DFT results

hybrid DFT (HSE06) run on Ca3IrAl3Si2 (space group P-62m) (remark: doubtful) finished: DOS within ~0.2 eV of EF = 0.588 states/eV per atom